* O-vacancy defect near the interface of an amorphous Al<sub>2</sub>O<sub>3</sub> film on amorphous In<sub>3</sub>GaZn<sub>2</sub>O<sub>8</sub>, 0.6 Å from interface 2 in a-In<sub>3</sub>GaZn<sub>2</sub>O<sub>8</sub>, coordinated by 1 Al, 1 Ga and 1 In: r2SCAN (remark: one site in one model; not converged with the cell's size; a lower structure may be missing; the same calculation in HSE06 missed its lab check) effective correlation energy U (charge +1) -0.37 eV